Computed values

[LDA] cubic barium boride (space group Pm-3m, #221): lattice constant a = 4.207 Å; vs measured: a = 4.28 Å (CaB6 type, X-ray diffraction)